Simulation summary

Cs1 I3 V1 in P63/mmc, #194, (10-10) surface plane, 6.9 Å film
functional: HSE12
remark: not the ground state
largest atomic spin magnetic moment: 2.821 Bohr magnetons

Ti3Sn in Pm-3m, Ge substituting for Sn, 1 in 8
functional: PBEsol
DOS near E_F (about ±0.4 eV): 1.409 states/eV per atom

La6 Pt1 Zn5 in C2/m, #12, neutral Zn-site vacancy (next to 8 La, 2 Pt and 4 Zn), 36-atom cell
functional: PBEsol
DOS near E_F (about ±0.4 eV): 0.915 states/eV per atom

In4 Nb1 Rh6 Ti1 in I4/mmm, #139
functional: TM
ΔE_f: -0.54 eV atom⁻¹

Cr1 Ir3 Mn2 Ti6 in Cmmm, #65
functional: PBEsol
ΔE_f: -0.66 eV atom⁻¹

Cd2 Hg2 S5 Zn1 in Cm, #8
functional: MACE-MPA-0 (machine-learned potential)
ΔE_f: -0.46 eV atom⁻¹

Cu15 Fe1 In4 Mg4 in R3m, #160
functional: LDA
DOS near E_F (about ±0.4 eV): 0.483 states/eV per atom
spin polarization ratio near the Fermi energy: -13.72 %
largest atomic spin magnetic moment: 2.324 Bohr magnetons

A15 Nb3Pt in Pm-3n, #223, Lu on the Pt site, 1 in 8
functional: AM05
remark: doubtful: it includes the strain energy of another functional's geometry
energy of substitution: 2.93 eV